formula	space group	functional	result
Ta6WRu5	Immm, No. 71	r2SCAN	average net Bader charge per Ta atom 1.13 e; average net Bader charge per W atom -0.83 e; average net Bader charge per Ru atom -1.19 e
Ho3Ag3Ga8	Immm, No. 71	r2SCAN	average net Bader charge per Ho atom 1.53 e; average net Bader charge per Ag atom -0.44 e; average net Bader charge per Ga atom -0.41 e
Zr4VN4	I4/m, No. 87	r2SCAN	average net Bader charge per Zr atom 1.79 e; average net Bader charge per V atom 0.60 e; average net Bader charge per N atom -1.94 e
C22H28N6O8Zn	P-1	r2SCAN+rVV10	average net Bader charge per N atom -0.99 e; average net Bader charge per H atom 0.24 e; average net Bader charge per Zn atom 1.41 e; average net Bader charge per C atom 0.36 e; average net Bader charge per O atom -1.27 e
DyNi4Cd	F-43m	r2SCAN	average net Bader charge per Dy atom 1.49 e; average net Bader charge per Ni atom -0.40 e; average net Bader charge per Cd atom 0.09 e
Pt2Zn3Ge2	P63/mmc, No. 194	r2SCAN	average net Bader charge per Pt atom -1.10 e; average net Bader charge per Zn atom 0.48 e; average net Bader charge per Ge atom 0.38 e
Ti3Ni2Pt	P2/m	r2SCAN	average net Bader charge per Ti atom 1.32 e; average net Bader charge per Ni atom -1.15 e; average net Bader charge per Pt atom -1.66 e
Hf8C3P2N3	P-3m1, No. 164	r2SCAN	average net Bader charge per Hf atom 1.95 e; average net Bader charge per C atom -2.13 e; average net Bader charge per P atom -1.60 e; average net Bader charge per N atom -2.01 e
Ca2ZnSi2	C2/m, No. 12	r2SCAN	average net Bader charge per Ca atom 1.37 e; average net Bader charge per Zn atom -0.40 e; average net Bader charge per Si atom -1.17 e
Hf2Pd2InBi	I-42d, No. 122	r2SCAN	average net Bader charge per Hf atom 1.68 e; average net Bader charge per Pd atom -1.47 e; average net Bader charge per In atom -0.05 e; average net Bader charge per Bi atom -0.36 e
Mn3TiO6	P1, No. 1	r2SCAN+U	average net Bader charge per Mn atom 1.74 e; average net Bader charge per Ti atom 2.37 e; average net Bader charge per O atom -1.26 e
La2CdIn5	I4/mmm	r2SCAN	average net Bader charge per La atom 1.23 e; average net Bader charge per Cd atom -0.34 e; average net Bader charge per In atom -0.42 e
Ti5Mn4Pt	P4/mmm, No. 123	r2SCAN	average net Bader charge per Ti atom 1.20 e; average net Bader charge per Mn atom -1.11 e; average net Bader charge per Pt atom -1.55 e
Zn3In2Te6	R3, No. 146	r2SCAN+rVV10	average net Bader charge per Zn atom 0.58 e; average net Bader charge per In atom 0.82 e; average net Bader charge per Te atom -0.56 e
LaPaS3	Pnma, No. 62	r2SCAN	average net Bader charge per La atom 1.81 e; average net Bader charge per Pa atom 2.02 e; average net Bader charge per S atom -1.28 e
ScMg12	I4/mmm	r2SCAN	average net Bader charge per Sc atom 1.21 e; average net Bader charge per Mg atom 0.70 e
Ba4AsSe2	Cmcm, No. 63	r2SCAN+rVV10	average net Bader charge per Ba atom 1.25 e; average net Bader charge per As atom -1.93 e; average net Bader charge per Se atom -1.47 e
ZrCuGa	P63/mmc, No. 194	r2SCAN	average net Bader charge per Zr atom 1.49 e; average net Bader charge per Cu atom -0.78 e; average net Bader charge per Ga atom -0.71 e
Na4CdP2	R-3m, No. 166	r2SCAN+rVV10	average net Bader charge per Na atom 0.81 e; average net Bader charge per Cd atom 0.10 e; average net Bader charge per P atom -1.66 e
V3Ir2Pt	P4/mmm, No. 123	r2SCAN	average net Bader charge per V atom 1.16 e; average net Bader charge per Ir atom -1.19 e; average net Bader charge per Pt atom -1.10 e
Fr3TiCl6	C2/c, No. 15	r2SCAN+U+rVV10	average net Bader charge per Fr atom 0.89 e; average net Bader charge per Ti atom 1.94 e; average net Bader charge per Cl atom -0.77 e
CrPt6Ga	P4/mmm, No. 123	r2SCAN	average net Bader charge per Cr atom 1.20 e; average net Bader charge per Pt atom -0.36 e; average net Bader charge per Ga atom 0.99 e
LaCu3P2	C2/m, No. 12	r2SCAN	average net Bader charge per La atom 1.63 e; average net Bader charge per Cu atom 0.16 e; average net Bader charge per P atom -1.06 e
Ag7Zn5	C2/m, No. 12	r2SCAN	average net Bader charge per Ag atom -0.16 e; average net Bader charge per Zn atom 0.22 e